Simulation summary

[r2SCAN] a-Ga2O3, Ga atom (with a share of the trapped electrons; neighbours O at 1.90, 1.93 and 1.97 Å; nearest metal Ga at 2.50 Å; 1.87 Å from the defect) at an O vacancy holding one H (charge -1; as H on metal; the missing O was bonded to 3 Ga; nearest metals Ga at 1.7 Å, Ga at 1.9 Å, Ga at 2.1 Å, Ga at 3.1 Å and Ga at 3.3 Å) (remark: such values missed their lab check; a learned potential made the glass; metals trap two of the electrons; includes a lasting rearrangement of the glass): ⁷¹Ga quadrupolar coupling constant C_Q = -27.0 MHz, asymmetry parameter of the nuclear quadrupole interaction = 0.43
[RPBE ΔSCF on r2SCAN+rVV10 geometries] clean NiSi(010) slab (Miller indices referred to the Pnma cell with b shortest), surface Ni atom (bonded to 4 Si, and to C of the adsorbate; 0.1 Å above the adsorbate-free surface's top heavy atom) beside intact adsorbed CpH, areal coverage of 0.89 per square nanometer (remark: its lab check passed, but had no case like this; the thin slab distorts; the surface is metastable, as it has a lower form; its calibration, in a metal, may not carry over): Ni 2p3/2 core-level binding energy relative to E_F (calibrated against one experimental peak) = 852.88 eV
[HSE06-D3(BJ)//r2SCAN+rVV10] F-terminated m-HfO2(-111) (18.3 F nm⁻²), reaction Hf(NH2)* + F* + NH3(g) → Hf(NH2)2* + HF(g) at a top Hf atom (originally bonded to 6 F; already out on the surface, 6.3 Å from its lattice site), with surface reconstruction, 1.31 nm² surface cell (remark: not checked against measurements; the surface has many rebuilt forms, and lower ones may exist; the surface is metastable, as it has a lower form): reaction energy of the ligand uptake step = 0.71 eV
[HSE06] SiO2 on strained Si0.75Ge0.25(110) lattice-matched in plane to Si, O atom (bonded to 2 Si at 1.60 Å with an angle of 122°; 4.0 Å from the defect's centre; 2.6 Å into the amorphous SiO2 from the interface) at a Si dangling bond (backed by three Si, a centre of the Pb family) with N in place of the Si (charge 0; 1.2 Å into the Si0.75Ge0.25 from the interface) in a stack (remark: one small model of the interface): net charge on O from ground-state IAO population analysis = -0.92 e
[HSE06] 4H-silicon carbide, N_C–O_C pair, C(h)–C(h) pair, M = 1 μB (q = +2), M = 0 μB (q = +1), metastable at q = +1 (remark: the pair isn't bound at some charges): double donor level (2+/1+) above E_v = 1.78 eV, double donor level (2+/1+) below E_c = 1.36 eV
[PBEsol ΔSCF on HSE06 geometries] HfO2/SiO2 on a (001)-oriented silicon substrate, O atom (bonded to 1 Si at 1.56 Å and 1 Hf at 2.00 Å with an angle of 126°; 4.0 Å from the defect's centre; 0.1 Å into the amorphous HfO2 from the SiO2/HfO2 interface nearest the channel's upper face) at an O vacancy (charge 0; 3.5 Å into the amorphous HfO2 from the SiO2/HfO2 interface nearest the channel's upper face) in a stack (remark: atoms' shifts narrowly missed their lab check; one small model of the interface; includes this model's interface dipole): E_B(O 1s) − mean E_B(O 1s, interior of defect-free a-SiO2 on the upper channel face) = -1.56 eV, ground-state part of the O 1s core-level binding-energy shift vs. the average line in defect-free a-SiO2 on the channel's upper face = -1.09 eV, final-state contribution to the O 1s core-level shift, referenced to the mean line in the defect-free amorphous SiO2 on the channel's upper face = -0.47 eV
[r2SCAN] NiSi2 (nickel disilicide) (space group Fm-3m), Pd_Ni defect: net Bader charge of palladium = -1.40 e, atomic magnetic moment of palladium = 0 Bohr magnetons, relaxation volume = 9.2 Å³, d_min(Pd-Si) = 2.44 Å
[r2SCAN] Ni at the coincidence-site interface formed by Mo(110) and 3C-SiC(111) with Si termination, area per solute 0.84 nm², supercell with 6:5 surface cells, rotation angle 19.5°, in-plane strains in SiC of 2.3% and 0.2% (remark: not checked against measurements; an idealized interface, with no sites tried inside the SiC; includes a transfer of charge that parted faces wouldn't have): E_seg^FS, solute from a bulk substitutional site in Mo to the SiC fracture surface (negative = binding) = -0.68 eV